DFT results

DFT (r2SCAN) predicts that AuMn<sub>2</sub> (No. 180) has a density of 10.63 g/cm3, an energy relative to competing phases of 114 meV per atom, a cohesive energy of 3.52 eV per atom and a density of states at the Fermi energy of 0.52 per eV per atom.

r²SCAN+U predicts that Ba<sub>2</sub>MnO<sub>4</sub>F<sub>2</sub>·H<sub>2</sub>O (No. 113) has a density of 4.23 g/cm3 and an energy relative to competing phases of 66 meV per atom.

DFT (r2SCAN) gives OsW<sub>6</sub>V (No. 139) a density of 18.16 g/cm3, an energy relative to competing phases of 84 meV per atom, a cohesive energy of 7.57 eV per atom and a density of states at the Fermi energy of 0.48 per eV per atom.

DFT (r2SCAN) predicts that Ir<sub>3</sub>Si (No. 127) has a density of 18.34 g/cm3, an energy relative to competing phases of 40 meV per atom, a cohesive energy of 6.90 eV per atom and a density of states at the Fermi energy of 0.31 per eV per atom. In the lab, Ir3Si (SeTl type, I4/mcm) shows a density of 18.52 g/cm³.

r²SCAN+rVV10 predicts that BaSbSe<sub>2</sub>F (No. 2) has a density of 5.35 g/cm3 and a cohesive energy of 4.20 eV per atom.

r²SCAN+rVV10 predicts that rhombohedral BCl₂CsO₃Zn₂ (R32) has a density of 3.20 g/cm3, an energy relative to competing phases of 39 meV per atom and a cohesive energy of 4.47 eV per atom.

DFT-PBE predicts that TiBaAg<sub>2</sub>Se<sub>4</sub> (No. 23) has a density of 5.35 g/cm3, an energy relative to competing phases of 17 meV per atom and a cohesive energy of 3.81 eV per atom.

DFT (r2SCAN) predicts that Cu<sub>2</sub>MnLi<sub>3</sub> (No. 59) has a density of 3.82 g/cm3, a cohesive energy of 2.57 eV per atom and a density of states at the Fermi energy of 0.329 per eV per atom.

DFT (r2SCAN) predicts that NiCo<sub>2</sub>Ti (No. 63) has a density of 7.95 g/cm3, an energy relative to competing phases of 42 meV per atom, a cohesive energy of 4.95 eV per atom and a density of states at the Fermi energy of 0.66 per eV per atom.

r²SCAN+rVV10 predicts that Rh<sub>2</sub>Al<sub>4</sub>Cs<sub>3</sub>F<sub>21</sub> (No. 63) has a density of 4.23 g/cm3, an energy relative to competing phases of 39 meV per atom and a cohesive energy of 4.78 eV per atom.

DFT-PBE predicts that ZrEuF<sub>6</sub> (No. 225) has a density of 3.34 g/cm3, an energy relative to competing phases of -38 meV per atom and a cohesive energy of 5.68 eV per atom.

DFT (r2SCAN) gives TaLiS<sub>2</sub> (No. 187) a density of 6.50 g/cm3, an energy relative to competing phases of 45 meV per atom and a cohesive energy of 5.26 eV per atom.

DFT-PBE predicts that PtPd<sub>2</sub>Ni (No. 139) has a density of 13.42 g/cm3, an energy relative to competing phases of 43 meV per atom, a cohesive energy of 4.43 eV per atom and a density of states at the Fermi energy of 1.50 per eV per atom.

DFT (r2SCAN) predicts that Rb2NbHO3 (I4mm) has a density of 4.46 g/cm3.

DFT (r2SCAN) gives PdZnF<sub>4</sub> (No. 109) a density of 5.36 g/cm3, an energy relative to competing phases of 20 meV per atom and a cohesive energy of 3.50 eV per atom.

DFT-PBE predicts that Ni5Al3 (Cmmm) has a density of 6.63 g/cm3, an energy relative to competing phases of -15 meV per atom, a cohesive energy of 4.82 eV per atom and a density of states at the Fermi energy of 0.53 per eV per atom. When Ni5Al3 (Cmmm) is measured, the density is 6.7 g/cm³.

DFT (r2SCAN) predicts that La9Ni2Sb3As6 (P-3m1) has a density of 6.36 g/cm3, an energy relative to competing phases of 24 meV per atom, a cohesive energy of 5.02 eV per atom and a density of states at the Fermi energy of 0.19 per eV per atom.

DFT (r2SCAN) gives Sb<sub>4</sub>Si<sub>3</sub>S<sub>12</sub> (No. 215) a density of 1.81 g/cm3 and a cohesive energy of 3.47 eV per atom.

DFT (r2SCAN) gives BeCaH<sub>4</sub> (No. 88) a density of 1.58 g/cm3, an energy relative to competing phases of 39 meV per atom and a cohesive energy of 2.96 eV per atom.

DFT-PBE gives MgCs<sub>2</sub>SiS<sub>4</sub> (No. 5) a density of 2.79 g/cm3, an energy relative to competing phases of -6 meV per atom and a cohesive energy of 3.71 eV per atom.

DFT (r2SCAN) gives AgOHF (No. 9) a density of 5.18 g/cm3, an energy relative to competing phases of 40 meV per atom and a cohesive energy of 3.16 eV per atom.

DFT (r2SCAN) gives LiCuSi (Cmcm) a density of 4.13 g/cm3, a cohesive energy of 3.58 eV per atom and a density of states at the Fermi energy of 0.227 per eV per atom.

DFT (r2SCAN) gives rock-salt lanthanum phosphide (No. 225) a density of 5.04 g/cm3 and a cohesive energy of 5.48 eV per atom. Measurements on it find a density of 5.18 g/cm³ (cubic) and a cohesive energy of 1050 kJ/mol (heats of formation).

DFT-PBE gives ZnCr (No. 123) a density of 6.98 g/cm3, an energy relative to competing phases of 115 meV per atom, a cohesive energy of 2.50 eV per atom and a density of states at the Fermi energy of 0.37 per eV per atom.